binary-encounter-Bethe (BEB) theory on Hartree-Fock orbitals with an ωB97M-V threshold gives gaseous VBr4 (name: vanadium tetrabromide) (remark: not checked against measurements; its ionization threshold is unsure) an electron-impact ionization rate coefficient (Maxwellian electrons, kT = 2 eV) of 3.6e-16 m³/s, an electron-impact ionization rate coefficient (Maxwellian electrons, kT = 3 eV) of 3.5e-15 m³/s and an electron-impact ionization rate coefficient (Maxwellian electrons, kT = 5 eV) of 2.5e-14 m³/s.
ωB97M-V/C-PCM//B3LYP-D4 predicts that the aqueous reaction C2H12O4Si4 (SMILES C[Si]1(C)O[SiH2]O[SiH2]O[SiH2]O1) + H2O → Si(OH)(CH3)2(OSiH2OSiH2OSiH2OH) (in pure water, 1 M undissociated molecules, continuum solvation only) (remark: checked against only a few measurements) has a Gibbs energy of reaction at 25 °C of 27.4 kJ/mol.
RPBE//rev-vdW-DF2 gives CH3CH(CH3)NH adsorbed on Co/Si-terminated CoSi2(110) (remark: the same calculation in rev-vdW-DF2 missed its lab check) a formation energy (against CH4(g), NH3(g) and H2(g)) of 2.04 eV.
r2SCAN+rVV10 gives a zero-bias MIM junction of FE Hf0.5Zr0.5O2(001) (Pca2_1) with Mo(110) on both sides (8 cation planes thick, ordered alloy, bcc Mo strained to fit the film, abrupt single-domain model, polarization counted from cubic fluorite, with Ru in place of the metal of the electrode's first plane at its top interface, polarized toward the top interface, at the interface that the polarization points away from) (remark: not checked against measurements; an electrode reconstructed) an areal density of contacts from the film's O to the electrode's Mo of 18.9 per nm², a shortest length of contacts from the film's O to the electrode's Mo of 2.06 Å, a mean length of contacts from the film's O to the electrode's Mo of 2.18 Å, an areal density of contacts from the film's Zr to the electrode's Mo of 12.6 per nm², a shortest length of contacts from the film's Zr to the electrode's Mo of 2.96 Å and a mean length of contacts from the film's Zr to the electrode's Mo of 3.38 Å.
r²SCAN gives Ga on Si's site near the interface of Si3N4 on the polar faces of GaN (4.0 Å into the amorphous Si3N4 from interface 1, the Ga face, (0001), of GaN against Si3N4, at a site bonded to 4 N, Fermi level at the VBM of GaN, against α-Ga and Si) (remark: one site in one model; not checked against measurements) a formation energy (charge 0) of 5.11 eV and a formation energy (charge -1) of 4.37 eV.
r2SCAN ΔSCF on HSE06 geometries predicts that a Hf atom (bonded to 5 O at 1.97 to 2.24 Å and 1 N at 2.16 Å; bonded to the added N; 1.5 Å into the orthorhombic Hf0.5Zr0.5O2 from the interface) at an O vacancy with added N (charge +3; spin moment 2 μB; 0.1 Å into the orthorhombic Hf0.5Zr0.5O2 from the interface) in a stack of orthorhombic Hf0.5Zr0.5O2(100) on amorphous SiO2 (remark: atoms' shifts narrowly missed their lab check; one small model of the interface; the alloy is an ordered stand-in; the mean of any spin-split line; includes a wider rearrangement of the stack; atoms move off their sites; the frozen core made Hf's shifts 21% too large in test molecules) has a core-level Hf 4f binding-energy shift (relative to the same atom without the defect) of 0.74 eV.
HSE06 ΔSCF on r2SCAN+rVV10 geometries predicts that a Mg atom (bonded to 6 C, and to F of the surface) of intact adsorbed MgCp2 on F-terminated m-HfO2(-111) (18.3 F nm⁻²) (surface coverage 0.76 nm⁻²) (remark: its lab check passed, but had no case like this; the surface is metastable, as it has a lower form; partly dissociated, with a bond stretched by over 18%; its calibration, in a metal, may not carry over; a bond of the surface opens) has a core-level Mg 2p3/2 binding energy (from the vacuum level of the adsorbate-free surface, calibrated to one measured line) of 57.89 eV.
r2SCAN+rVV10//rev-vdW-DF2 gives the decomposition of Si3H8* to SiH3SiH2* + SiH3* on Cl-covered Ni/Si-terminated NiSi(111) at 6.9 Cl/nm² (A = 1.16 nm²) (remark: the same calculation in rev-vdW-DF2 missed its lab check on clean surfaces' barriers) a reverse activation barrier from the separately adsorbed products of 2.95 eV and an energy of the transition state relative to the gas-phase reactant of 1.41 eV.
optB88-vdW//rev-vdW-DF2 gives the Al(CH3)3* fragmentation step giving Al(CH3)2* + CH3* on an Co(0001) slab (remark: the same calculation in rev-vdW-DF2 missed its lab check; it probably has a faster way to split; an earlier saddle may be higher; a reactant or product has no intact minimum; further bonds break past the saddle) an energy of the transition state relative to the gas-phase reactant of -1.22 eV.
r2SCAN on r2SCAN+rVV10 geometries gives a surface Mg atom (bonded to 5 O; 2.2 Å below the adsorbate-free surface's top heavy atom) beside the adsorbed product of the step Si2Cl6 → SiCl3* + SiCl3* (SiCl3 = trichlorosilyl) on clean MgO(100) slab (surface coverage 0.71 nm⁻²) (remark: the product may have lower forms) a Bader charge of Mg (ground state) of 1.66 e and a Bader charge of Mg (with the core hole, counting its charge) of 2.26 e.
optB88-vdW//rev-vdW-DF2 predicts that CH2OH adsorbed on Ru(0001) precovered with trimethylenemethane at 2.9 per nm² (1.02 nm² cell, tmm: trimethylenemethane) (remark: the same calculation in rev-vdW-DF2 missed its lab check on clean surfaces) has a formation energy (against CH4(g), H2O(g) and H2(g)) of 1.56 eV and a change in adsorption energy from the clean surface (positive if weaker) of 0.74 eV.
DD-PBE0 gives the nitrogen-on-oxygen substitutional defect in InGaZnO4 (amorphous) (taking the place of an O originally bonded to Ga 1.92 Å, Zn 2.00 Å, Ga 2.11 Å, In 2.25 Å) (remark: a learned potential made the glass; not checked against measurements, and a related check on crystals missed; a single hole may be bound too weakly; one site in one model; includes a lasting rearrangement of the glass) an effective correlation energy U of -0.71 eV.
HSE06-D3(BJ)//r2SCAN+rVV10 gives the etch step (*N)2(*NH)SiF + HF(g) + NH3(g) → (*N)2SiF2···*NH2 + NH3(g) (HF adding across the Si-N back bond (to *NH), with NH3 as the proton's relay) on a-Si3N4 (4.3 F nm⁻², 4.3 NH nm⁻²) (at the reacting Si, whose initial neighbours F, N, N and N sit at 1.59, 1.69, 1.80 and 1.84 Å, lateral cell area 1.16 nm²) (remark: one patch of a glass that a learned potential made; one site of one small amorphous model; the surface is metastable, as it has a lower form) a calculated gap of the thin slab with its surface states (before the step) of 4.97 eV, a highest occupied level of the slab (before the step, relative to vacuum) of -6.93 eV and a lowest unoccupied level of the slab (before the step, relative to vacuum) of -1.96 eV.
HSE06-D3(BJ)//r2SCAN+rVV10 predicts that the reaction Y(OCH3)* + F* + CH3OH(g) → Y(OCH3)2* + HF(g) at a top Y atom (originally bonded to 8 F) on YF3(010) (1.66 nm² cell) (remark: not checked against measurements) has a reaction energy of the ligand's uptake of 0.46 eV.
rev-vdW-DF2 with HSE06 band edges gives Al on Zn's site in MgZnO2 (Pmc21) (an ordered alloy, with the pure elements as reservoirs) (remark: not checked against measurements) a formation energy with Fermi level in mid gap of -4.45 eV and a most stable charge with Fermi level in mid gap of 1 e.
HSE gives Mn on Al's site in YAl3N4 (Cm) (an ordered alloy, on the 2a site with 4 N neighbours at a mean 1.95 Å) a distance from the Mn atom to its nearest neighbour, N (charge -1) of 2.05 Å and a displacement of the Mn atom from the lattice site (charge -1) of 0.03 Å.